First-principles data

compound & space group & method & remark & energy of mixing from K2NiSe2 and K2ZnSe2 in the Immm structure [meV/atom] \\
\hline
monoclinic K4ZnNiSe4 & C2/m & DFT-PBEsol & doubtful: the cell and its end members may not have kept one structure & -0.897 \\